rev-vdW-DF2 run on BRh2 (space group #62) finished: highest phonon frequency, without LO-TO splitting = 562 cm-1, zero-point energy = 0.046 eV/atom, vibrational entropy at 298 K per mole of formula units = 80.7 J/(mol K)
rev-vdW-DF2 run on C15 ScAl2 (space group Fd-3m) finished: highest phonon frequency, without LO-TO splitting = 461 cm-1, zero-point energy = 0.042 eV/atom, vibrational entropy at 298 K per mole of formula units = 76.7 J/(mol K)
rev-vdW-DF2 run on Al3Zr2 (space group #43) finished: highest phonon frequency, without LO-TO splitting = 376 cm-1, zero-point energy = 0.041 eV/atom, vibrational entropy at 298 K per mole of formula units = 134.9 J/(mol K)